Crystal & Symmetry & Functional & Remark & Result \\
\hline
Mn1 S2 Se4 V2 & R3m & HSE06 hybrid DFT & - & computed E_gap 0.0 eV \\
Mn5 Ru1 & Cmmm & r2SCAN meta-GGA & metallic, and in good metals electrons carry most of the heat & Pugh ratio (K/G) 2.09; longitudinal wave velocity 4.84 km/s; speed of sound (transverse waves) 2.62 km/s; Debye-averaged speed of sound 2.92 km/s; Debye temperature θD 360 K; minimum lattice thermal conductivity 0.96 W/m·K \\
Sr2RhAg3Sn4 & P-4m2 & r2SCAN meta-GGA & - & computed fundamental gap including spin–orbit effects 0.00 eV \\
In1 Mg3 Pt2 & Cmmm & r2SCAN meta-GGA & - & DOS at the Fermi level (SOC included) 0.31 per eV per atom \\
Ba1 H2 Ni1 Sb1 & P6₃/mmc & HSE06 hybrid DFT & - & computed fundamental gap including spin–orbit effects 0.00 eV \\
wolframite InTaO4 & P2/c & r2SCAN meta-GGA & - & stiffness coefficient c44 79.5 GPa; stiffness coefficient c55 97.5 GPa; stiffness coefficient c66 75.1 GPa; stiffness coefficient c15 3.6 GPa; stiffness coefficient c25 -7.5 GPa; stiffness coefficient c35 20.3 GPa \\
Ni1 O6 Si2 Sr1 & C2/c & r2SCAN+U shifted to the HSE06 gap & - & long-wavelength refractive index 1.72; electronic dielectric constant 2.95; 589 nm refractive index 1.73; double refraction at long wavelengths 0.031; 589 nm birefringence 0.032; reciprocal dispersive power 66 \\
C₁₆H₁₅BrN₂S₂ & P-1 & r2SCAN+rVV10 & - & Bader volume averaged over C sites 9.5 Å^3; Bader volume averaged over H sites 6.5 Å^3; Bader volume averaged over N sites 13.1 Å^3; Bader volume averaged over S sites 25.5 Å^3; Bader volume averaged over Br sites 32.7 Å^3 \\